Simulation summary

formula	space group	case	functional	result
ZrTaTe6	Pm, No. 6	spin-orbit: if heavy	Eliashberg theory (on r2SCAN's linear response, with PBEsol's spin-orbit correction)	isotropic Eliashberg Tc 0.3 K; anisotropic Eliashberg Tc with the r2SCAN functional (incl. SOC correction, if any) 0.7 K; electron-phonon coupling strength 0.43; logarithmic average phonon frequency ω_log in r2SCAN, including any spin-orbit correction 10.5 meV; Sommerfeld coefficient γ (r2SCAN, SOC-corrected where applicable) 7.21 mJ/(mol K²); clean-limit London penetration depth (r2SCAN, with any spin-orbit correction) 60 nm
RhGa8	I4/mcm, No. 140	spin-orbit: if heavy	isotropic Eliashberg theory in r2SCAN	isotropic Eliashberg Tc 4.8 K
Mg3B4O	R-3m	-	isotropic Eliashberg theory in r2SCAN	isotropic Eliashberg Tc 14.7 K
ScW2N4	Pnnm, No. 58	-	isotropic Eliashberg theory in r2SCAN	isotropic Eliashberg Tc 10.5 K
Ti3C2N	Immm	-	isotropic Eliashberg theory in r2SCAN	isotropic Eliashberg Tc 0.5 K
LaNi5Ge2	Immm, No. 71	-	isotropic Eliashberg theory in r2SCAN	isotropic Eliashberg Tc 0.0 K
Nb8InSb	P4/mmm	spin-orbit: if heavy	Eliashberg theory (on r2SCAN's linear response, with PBEsol's spin-orbit correction)	isotropic Eliashberg Tc 5.0 K; anisotropic Eliashberg Tc with the r2SCAN functional (incl. SOC correction, if any) 5.1 K; electron-phonon coupling strength 0.73; logarithmic average phonon frequency ω_log in r2SCAN, including any spin-orbit correction 15.6 meV; Sommerfeld coefficient γ (r2SCAN, SOC-corrected where applicable) 38.15 mJ/(mol K²); clean-limit London penetration depth (r2SCAN, with any spin-orbit correction) 88 nm
Sc4ZrP5	Immm	-	isotropic Eliashberg theory in r2SCAN	isotropic Eliashberg Tc 0.0 K